We ran GGA-PBEsol on a neutral Ru-on-As antisite in RuAsP (P2/m) (24-atom cell) and found that its net magnetic moment of the simulation cell (spin only) is 0.989 μB and its max. atomic spin moment ms is 0.483 μB. When americium-site yttrium in AmSb (R-3m) (substituted fraction x = 1/14) is calculated with GGA-PBEsol, the substitutional energy is -0.75 eV. When Pd7Cu2 (C2/m) is calculated with PET-OMAD-S (machine-learned potential), the formation energy is -0.05 eV/atom. When the Zr2CuSi4 (001) surface (Cmcm) (film 9.2 angstroms in thickness) is calculated with PET-OMat-S (machine-learned potential), the specific surface energy is 1.68 J m-2. We ran HSE12s on a neutral titanium vacancy defect (next to 4 Cu and 8 Ti) in Ti3Cu (P4/mmm) (supercell size: 32 atoms) (remark: doubtful: the average over energy may be far from the value at the Fermi level itself, and can even change the other way) and found that its density of electronic states g(E) within roughly 0.4 eV on either side of the Fermi level is 0.714 states/eV per atom. We ran GGA-PBEsol on Ta substituting for U in URhGa5 (P4/mmm) (1 in 4) (remark: doubtful) and found that its cell length a is 4.235 angstrom, its c-axis length is 6.672 angstrom, its average distance from the impurity site to the 14 nearest atoms is 2.955 angstrom and its per-atom volume change ΔV/V0 is -1.372 %. We ran HSE on the CaNiO3 (100) surface (I4/mcm) (film 5.0 angstroms in thickness) (remark: doubtful: it includes the strain energy of another functional's geometry) and found that its specific surface energy is 0.75 J m-2. When SrZn2F6 (P-31m) is calculated with SevenNet-0 (machine-learned potential), the G_VRH is 24.57 GPa, the modulus of elasticity (Hill average) is 66.04 GPa, the C11 is 107.5 GPa, the C12 is 60.54 GPa, the C13 is 55.78 GPa and the C33 is 83.34 GPa. We ran r²SCAN on ReIr4 (I4/m) and found that its C33 is 636.3 GPa, its C44 is 285.2 GPa, its ν_VRH is 0.241, its isotropic aggregate VP is 5.595 km/s, its transverse elastic wave velocity in the polycrystal is 3.266 km/s and its Debye temperature from elastic constants is 444.7 K. We ran GGA-PBEsol on a slab model of the (101) surface of Sr6Sb3O2 (~15 Å thick, indexed on the ordered crystal's axes, outermost O replaced by C) and found that its vacuum work function is 3.39 eV. When SiC3O8 (C2) is calculated with WC (remark: doubtful: it includes the strain energy of another functional's geometry), the formation energy is -1.37 eV/atom. When neutral hydrogen in an interstitial position in Y2ScN3 (Cmc21) (relative to the pure elements, supercell of 36 atoms) is calculated with mBEEF (remark: doubtful: it includes the strain energy of another functional's geometry), the formation energy is 1.26 eV. When tantalum-site molybdenum in LiTaCoGa (F-43m) (substituted fraction x = 1/8) is calculated with MS-PBEl (remark: doubtful: it includes the strain energy of another functional's geometry), the substitutional energy is 1.44 eV. We ran r²SCAN on Cd2Ge2AsP3 (C2) and found that its average volume per atom is 23.1 Å^3/atom. When the (010) surface of MgCd4Se2Te3 (Cm) (4.5 Å film) is calculated with PBEsol+D3(BJ), the E_vac − E_VBM is 5.61 eV. When a nanosheet of HfPt4S2Se8 is calculated with GGA-PBEsol, the E_vac − E_VBM is 5.34 eV. We ran HSE on the (110) surface of Zr5Mo (P4/mmm) (9.3 Å film) and found that its density of electronic states g(E) within roughly 0.2 eV on either side of the Fermi level is 0.794 states/eV per atom. We ran r²SCAN on ordered Hf0.25Ti0.75S2 (R-3m) and found that its K0 is 53 GPa. When HfZrAsP (P-3m1) is calculated with vdW-DF3-opt2, the density of electronic states g(E) within roughly 0.2 eV on either side of the Fermi level is 0.262 states/eV per atom. When the Hf3Se (110) surface (I-4) (film 15.3 angstroms in thickness) is calculated with AM05, the vacuum work function is 2.90 eV. When platinum-site silver (14-fold site) in Pt3NiAl4 (P4/mmm) (substituted fraction x = 1/12) is calculated with HSE, the substitutional energy is 1.69 eV. When a neutral silicon vacancy defect (5-fold site) in Ca2ScPt4Si3 (C222) (relative to the pure elements, supercell of 30 atoms) is calculated with r²SCAN (remark: doubtful: it includes the strain energy of another functional's geometry), the formation energy is 2.02 eV. We ran rev-vdW-DF2 on a nanosheet of Sn4Ge4Se5Te3 (Pm) (2L) (remark: doubtful: the cells may differ in a second way, such as a distortion that only some of them made, so their differences needn't come from the stated change) and found that its cleavage energy is 0.45 J m-2. When Hf substituting for Ca in Ca2Pt7GaSi3 (I-4m2) (1 in 4) is calculated with r²SCAN, the c-axis length is 27.39 angstrom, the average distance from the impurity site to the 14 nearest atoms is 3.070 angstrom and the per-atom volume change ΔV/V0 is -1.381 %. We ran r²SCAN on the CaIn2Ir4Ge4 (001) surface (I-42m) (film 13.1 angstroms in thickness) and found that its specific surface energy is 1.79 J m-2. When iridium-site ruthenium (12-fold site) in Ir3Ge (I4/mcm) (doped with 16.7% ruthenium) is calculated with GGA-PBEsol, the density of electronic states g(E) within roughly 0.4 eV on either side of the Fermi level is 0.862 states/eV per atom. We ran r²SCAN on Cr substituting for V in A15 V3Si (Pm-3n) (8.33% Cr) (remark: doubtful: the cells may differ in a second way, such as a distortion that only some of them made, so their differences needn't come from the stated change) and found that its density of electronic states g(E) within roughly 0.4 eV on either side of the Fermi level is 1.103 states/eV per atom. We ran MS0 on Ti3CrN4 (Cmmm) and found that its magnetic moment per atom is 0.20 μB/atom. When Cu3BiS4 (Pmn21) is calculated with r²SCAN, the average volume per atom is 20.2 Å^3/atom. We ran HSE on neutral nitrogen in an interstitial position in K2HfTaO6 (Fm-3m) (relative to the pure elements, supercell of 40 atoms) (remark: doubtful: it includes the strain energy of another functional's geometry) and found that its formation energy is -1.02 eV. We ran HSE on Ti3MoCo2SiGe2 (Pm) (remark: doubtful: it includes the strain energy of another functional's geometry) and found that its formation energy is -0.52 eV/atom. We ran optB88-vdW on a neutral Mg-on-Zn antisite in Mg2ZnSb2 (P3m1) (45-atom cell) and found that its calculated ε(lowest unoccupied) − ε(highest occupied) is 0.000 eV.